Compound & Space group & System & Functional & Result \\
\hline
Sc$_2$HfSe$_4$ & Cmmm, No. 65 & - & DFT (PBEsol) & bulk modulus B 69 GPa \\
Au$_2$ZnCl$_4$ & I-4, No. 82 & - & PET-OMAD-S (machine-learned potential) & atomic volume 24.5 Å3/atom \\
Sr2OIBr & Ima2 & +0.75% biaxial strain in the (100) plane & r²SCAN+SOC & calculated lowest direct bandgap 3.932 eV \\
V$_2$Mn & I4/mmm, No. 139 & -0.5% biaxial strain parallel to (110) & HISS & DOS within ~0.2 eV of E$_F$ 0.344 states/eV per atom; average v$_F$ 5.821 10⁵ m/s; strain energy per atom 0.817 meV atom⁻¹; mean in-plane stress (negative in compression) -2.314 GPa \\
Ca3InO & Pm-3m & at 6 GPa & DFT (PBEsol) & λ$_e$-ph 0.401; mean free path of electrons at room temperature 4.587 nm \\
gamma''-NbNi$_3$ & - & under uniaxial strain of +2% in the [001] direction, other dimensions fixed & r2SCAN meta-GGA & DOS within ~0.2 eV of E$_F$ 0.406 states/eV per atom; average v$_F$ 4.144 10⁵ m/s; strain energy per atom 4.907 meV atom⁻¹; uniaxial stress (+ tensile, − compressive) 6.381 GPa \\
SrCaMgP$_2$ & Cmc2$_1$, No. 36 & - & optB88-vdW & calculated VBM–CBM gap 1.07 eV \\
1T-vanadium diselenide & - & -0.8% biaxial strain parallel to (0001) & DFT (PBEsol) & net spin moment 0.16 μ_B/atom \\
Fe$_2$BiSbO$_8$ & Immm, No. 71 & - & r²SCAN+SOC & calculated lowest direct bandgap 1.172 eV \\
Ba2SrS3 & P-3m1 & - & DFT (PBEsol) & Debye temperature (elastic) 275.9 K \\
Cs$_2$KRbTe$_2$ & P-4m2, No. 115 & - & DFT (PBEsol) & frequency of the lowest Γ-point optical mode (negative values denote imaginary frequencies) 35.83 cm⁻¹; relative permittivity ε$_r$ (electronic contribution, averaged over directions) 3.601; long-wavelength refractive index n$_∞$ averaged over polarisation directions 1.898; birefringence (n$_e$ − n$_o$) 0.000 \\
BaMgPd$_2$Zn$_2$ & P-3m1, No. 164 & +0.5% biaxial strain parallel to (11-20) & r2SCAN meta-GGA & (11-20) out-of-plane strain -0.506 % \\
HgGa4P4Te & R3m & - & PET-OMat-S (machine-learned potential) & G$_H$ 12.14 GPa; VRH Young's modulus 34.21 GPa; C11 106.8 GPa; C12 36.00 GPa; C13 36.62 GPa; C33 136.2 GPa \\
VMoSSe3 & P3m1 & - & r²SCAN+D3(BJ) & enthalpy of formation -0.86 eV atom⁻¹ \\
Mg$_4$ZnGa & I422, No. 97 & - & r2SCAN meta-GGA & mass density 3.237 g/cc; mean nearest-neighbour distance 2.783 angstrom; lattice parameter a 6.667 angstrom; c-axis length 5.362 angstrom; Zn-site bond length averaged over the 10 nearest neighbours 2.804 angstrom \\
SrPtCuZn & R3m, No. 160 & ε_[1-100] = +1.6%, uniaxial & PET-OMat-S (machine-learned potential) & frequency of the lowest Γ-point optical mode (negative values denote imaginary frequencies) 64.30 cm⁻¹ \\